Calculated properties

1. the reaction HCOOH* → HCO* + OH* on Mo(110) precovered with 2.7 CH2CHCH2 per nm², 1.12 nm² cell: r2SCAN+rVV10//rev-vdW-DF2 (remark: the same calculation in rev-vdW-DF2 missed its lab check on clean surfaces' barriers; any barrier to entering the layer is left out) transition-state energy referenced to the vapor-phase reactant -1.43 eV